Computed values

At the r²SCAN ΔSCF on r²SCAN+rVV10 geometries level, a C atom (in C7H12HfN; bonded to 3 H and N; C-N 1.46 Å) of the adsorbed product of the step O-Hf(C5H5)(NMe2)2* + H2 → O-HfH(C5H5)(NMe2)* + HNMe2 (earlier: HfCp(NMe2)3 binds at O-H and loses NMe2 as HNMe2) on hydroxylated α-cristobalite SiO2(101) (single silanols, 4.9 OH/nm²) (0.61 nm⁻² coverage) (remark: not checked against measurements; the product may have lower forms) shows a C 1s core-level shift relative to C bonded to 3 H and one N in gas-phase CpHf(NMe2)3 of 0.65 eV, a C 1s core-level shift in the initial-state approximation, referenced to C bonded to 3 H and N in gaseous tris(dimethylamido)cyclopentadienylhafnium of 1.18 eV and a C 1s final-state shift with respect to C bonded to 3 H and N in the free HfCp(NMe2)3 molecule of -0.53 eV.